According to r2SCAN, ordered Mn2In0.5Ga0.5C (space group P-6m2, hexagonal) has a spectral reflectance R(λ) at 450 nm of 47 %, a spectral reflectance R(λ) at 550 nm of 55 %, a spectral reflectance R(λ) at 633 nm of 54 % and a spectral reflectance R(λ) at 650 nm of 54 %.
At the r²SCAN+rVV10 level, Y6GeBi2Te3 (space group C2/m) shows a spectral reflectance R(λ) at 450 nm of 36 %, a spectral reflectance R(λ) at 550 nm of 35 %, a spectral reflectance R(λ) at 633 nm of 35 % and a spectral reflectance R(λ) at 650 nm of 34 %.
At the r2SCAN level, LaRh2AsP (space group P4/nmm) shows a spectral reflectance R(λ) at 450 nm of 42 %, a spectral reflectance R(λ) at 550 nm of 42 %, a spectral reflectance R(λ) at 633 nm of 52 % and a spectral reflectance R(λ) at 650 nm of 52 %.
At the r2SCAN level, Sc2Co2Si2C (space group C2/m, monoclinic) shows a spectral reflectance R(λ) at 450 nm of 46 %, a spectral reflectance R(λ) at 550 nm of 45 %, a spectral reflectance R(λ) at 633 nm of 46 % and a spectral reflectance R(λ) at 650 nm of 45 %.